DFT results

- copper [Fm-3m], Mo_Cu-H_i pair, 108-site supercell, pair separation 1.87 Å, 4 common host neighbors, H coordinated by 5 Cu: r²SCAN closest H-Cu contact 1.83 angstrom